First-principles data

compound  space group  theory  result
Mg1 Na1 O6 Sc1 W1  P21  r²SCAN, quasi-harmonic to first order  average linear CTE at 300 K (r2SCAN) 10.4 ×10⁻⁶ K⁻¹; mean αL (r²SCAN, 300–1000 K) 12.0 ×10⁻⁶ K⁻¹; average Grüneisen parameter at 300 K (r2SCAN) 1.52; constant-volume thermal pressure coefficient at 300 K from the r2SCAN functional 4.37 MPa/K; r2SCAN a-axis CTE at 300 K 10.9 ×10⁻⁶ K⁻¹; αb (300 K, r2SCAN) 6.8 ×10⁻⁶ K⁻¹
N2 P2 Th3  R-3m  r²SCAN, quasi-harmonic to first order  average linear CTE at 300 K (r2SCAN) 6.5 ×10⁻⁶ K⁻¹; mean αL (r²SCAN, 300–1000 K) 7.1 ×10⁻⁶ K⁻¹; average Grüneisen parameter at 300 K (r2SCAN) 1.33; constant-volume thermal pressure coefficient at 300 K from the r2SCAN functional 2.23 MPa/K